Simulation summary

MgZn2Ga2 [I4/mmm]; r2SCAN; N(EF): 0.20 per eV per atom
FeB-type ZrGe; r2SCAN; N(EF): 0.17 per eV per atom
NiGe [C2/m, #12]; r2SCAN; N(EF): 0.35 per eV per atom
Sr2FeRh2 [C2/c]; r2SCAN; N(EF): 0.46 per eV per atom